First-principles data

[PET-MAD-S 1.6 (machine-learned potential)] Sr2Pd2Bi3(100) surface (C2/m), 15.9 Å film: surface formation energy = 0.44 J m⁻²
[r²SCAN] Pd2AgSn8 (C2/m): V/N = 24.4 A^3/atom
[PBEsol] Zr2Pd9Cu (P4/mmm), neutral V_{Pd} (site 4 of 4), 24-atom cell: density of states within about 0.4 eV of the Fermi energy = 0.609 states/eV per atom
[DD-r2SCANH] Na4H4Cl5F3 (Cm): calculated band-gap energy = 8.83 eV
[MACE-MPA-0 (machine-learned potential)] Hf3TiN4 (P4/mmm), neutral Ti_{Hf} (site 2 of 2), 32-atom cell, from the pure elements: energy of formation = 0.15 eV
[LDA] Ca2Ga2O5 (Ima2), Zn substituting for Ga (6-fold site), 1 in 8 (remark: doubtful): total spin magnetic moment of the cell = 0.195 μ_B, highest spin moment of any atom = 0.032 μ_B
[r²SCAN] TaNi (P4/mmm): lattice parameter a = 2.737 angstrom, length of lattice vector c = 3.743 angstrom
[TM] HfTi3C2N2(11-20) surface (R3m), 7.7 Å film: electron work function = 3.44 eV
[EAM (force field)] Co4Ni5Cu (Cm): V/N = 11.1 A^3/atom
[optB86b-vdW] Ti3Mo2Zn, thin (101)-oriented layer, about 9 Å thick ({310} on the underlying cubic axes): electron work function = 3.59 eV
[HISS] AlNbCN (P3m1): density of states within about 0.4 eV of the Fermi energy = 0.129 states/eV per atom
[r²SCAN] FeTi2O5 (P-1), S_{O} (next to 2 Fe and 2 Ti), 1 in 20: total spin magnetic moment of the cell = 0.000 μ_B, highest spin moment of any atom = 3.557 μ_B